formula	system	theory	remark	change in the vacuum energy level from the adsorbate-free to the adsorbate-covered surface [eV]
dried amorphous SiO2, with strained, exposed Si and 1.4 free OH per nm²	intact adsorbed RuO4, coverage 0.69 per nm²	r2SCAN on r2SCAN+rVV10 geometries	one small patch, and a learned potential made the glass; the surface is metastable, as it has a lower form	-0.39
clean (001)-oriented monoclinic HfO2 surface	reacted HF (split into F (on Hf) and H (on O)), surface concentration Γ = 0.95 nm⁻²	r2SCAN on r2SCAN+rVV10 geometries	the surface is metastable, as it has a lower form; other products may be lower	0.26
amorphous Al2O3 surface with F at an areal density of 7.2 atoms/nm²	intact adsorbed CHF3, surface concentration Γ = 0.90 nm⁻²	r2SCAN on r2SCAN+rVV10 geometries	one small patch, and a learned potential made the glass; the surface is metastable, as it has a lower form	-0.30
H-terminated Si(100)-(2×1) (one H per dimer atom)	reacted GeCl4 (split into Cl3Ge (on Si) and Cl (on Si)), surface concentration Γ = 0.85 nm⁻²	r2SCAN on r2SCAN+rVV10 geometries	other products may be lower	0.81
bare non-crystalline InGaZnO4	intact adsorbed NH3, surface concentration Γ = 0.86 nm⁻²	r2SCAN on r2SCAN+rVV10 geometries	one small patch, and a learned potential made the glass	-0.87
bare (0001)-oriented β-Si3N4 surface	reacted BCl3 (split into BCl2 (on N and Si) and Cl (on Si)), surface concentration Γ = 0.67 nm⁻²	r2SCAN on r2SCAN+rVV10 geometries	the surface is metastable, as it has a lower form; other products may be lower	-0.27